Computed values

AlGaPSb (Pm) by DFT (r2SCAN) => relative energy vs. Pmm2 ordering -0.720 meV per atom
In3P2As (Pmn21) by PBEsol+D3(BJ) (remark: doubtful: it includes the strain energy of another functional's geometry) => relative energy vs. Pmm2 ordering -0.593 meV per atom
Mo2S3Se (Pmc21) by MACE-MPA-0+D3(BJ) (machine-learned potential) => relative energy vs. Pmm2 ordering 0.957 meV per atom
ordered Ga0.75Al0.25Sb (Pc) by DFT-LDA => relative energy vs. Pmm2 ordering 0.010 meV per atom
ordered PbS0.5Se0.5 (R-3m) by DFT (PBE) => relative energy vs. Pmm2 ordering -7.412 meV per atom
SnTiBa2O6 (P4/mmm) by rigid-ion Morse (force field) (remark: doubtful) => relative energy vs. Pmm2 ordering -3.958 meV per atom
ordered InP0.5Sb0.5 (P-4m2), P-4m2 order with 33% unlike pairs by DFT (PBE) => relative energy vs. Pmm2 ordering -3.583 meV per atom
TaBa2ScO6 (P4/mmm), P4/mmm order with 67% unlike pairs by DFT (PBE) => relative energy vs. Pmm2 ordering -33.87 meV per atom
Pb4SSe3 (I4/mmm) by GFN1-xTB (tight binding) (remark: doubtful: the cells may differ in a second way, such as a distortion that only some of them made, so their differences needn't come from the stated change) => relative energy vs. Pmm2 ordering 4.310 meV per atom
GaAlPBi (Ima2) by MS2 (remark: doubtful: it includes the strain energy of another functional's geometry) => relative energy vs. Pmm2 ordering 11.51 meV per atom
InAl3P2As2 (Fmm2) by PBEsol+D3(BJ) (remark: doubtful: it includes the strain energy of another functional's geometry) => relative energy vs. Pmm2 ordering -6.449 meV per atom
Al4PAs2Sb (Pm) by DFT (PBE) (remark: doubtful: it includes the strain energy of another functional's geometry) => relative energy vs. Pmm2 ordering 5.799 meV per atom